Simulation summary

## PbLaAgSeTe2 [Cmcm]
r2SCAN meta-GGA results
calculated E_gap: 1.34 eV

## scheelite-type barium molybdate(VI) [I41/a]
RS-DDH results
calculated E_gap: 6.73 eV
lab value: optical gap 4.5 eV (scheelite, powder, ball-milled 5 h at 500 rpm, crystallite size 24 nm, UV-Vis absorption)